Simulation summary

Q: What does r2SCAN+rVV10 give for a (001) film of Nb (about 12 Å thick)?
A: The work function is 3.62 eV.

Q: What does PW91 give for the NbW₄(0001) surface (No. 166) (film thickness 13.9 Å)?
A: The work function is 4.21 eV.

Task: estimate the GGA-PBEsol result for the CsCl-type AlFe(110) surface (film thickness 8.0 Å).
Answer: work function 4.64 eV

Task: estimate the GGA-PBEsol result for the silver(0001) surface (No. 166) (film thickness 21.0 Å).
Answer: work function 4.56 eV
As measured, Ag (Fm-3m) has a work function of 4.6 eV (electrode layer, UPS).

Q: What does GGA-PBEsol give for the W₂AlN(101̄0) surface (No. 194) (film thickness 12.3 Å)?
A: The work function is 4.28 eV.

Task: estimate the GGA-PBEsol result for the PrNi₂B₂C(100) surface (No. 139) (film thickness 7.2 Å).
Answer: work function 3.93 eV

Q: What does GGA-PBEsol give for the (001) surface of HfNb2CN2 (Immm) (9.4 Å film)?
A: The work function is 3.25 eV.

Q: What does rSCAN give for a film, in (101̄1) orientation, of Li₃Al₂ (slab thickness ca. 11 Å, Miller indices {411} referred to the underlying cubic lattice)?
A: The work function is 3.39 eV.

Q: What does GGA-PBEsol give for the Al₅P₃Sb₂(100) surface (No. 119) (film thickness 6.1 Å)?
A: The work function is 5.01 eV.

Task: estimate the WC result for the SrPd₂Ge₂(100) surface (No. 139) (film thickness 4.4 Å).
Answer: work function 3.49 eV

Q: What does GGA-PBEsol give for the VPdNi(110) surface (No. 44) (film thickness 6.5 Å)?
A: The work function is 4.75 eV.

Q: What does DFT-LDA give for the NiAg(101̄0) surface (No. 166) (film thickness 3.9 Å)?
A: The work function is 5.03 eV.

Task: estimate the GGA-PBE result for the (110) surface of PtNiGeSi (P4mm) (7.1 Å film).
Answer: work function 4.75 eV

Q: What does GGA-PBE give for the tungsten digermanide(001) surface (No. 139) (film thickness 8.3 Å)?
A: The work function is 4.53 eV.

Q: What does GGA-PBEsol give for the CaZrCo₄Si₄(010) surface (No. 12) (film thickness 5.7 Å)?
A: The work function is 4.29 eV.

Task: estimate the GGA-PBEsol result for the WSiGe(010) surface (No. 59) (film thickness 16.1 Å).
Answer: work function 4.54 eV